First-principles data

formula; system; theory; remark; segregation energy from substitutional solution in bulk rhodium (negative when the solute is bound) [eV]
Mg at the Σ7 (321)[-111] symmetric tilt grain boundary in fcc Rh; substituting for Rh 1.4 Å from the boundary plane, one solute atom per 0.81 nm²; r2SCAN meta-GGA; this method missed its lab check; 0.00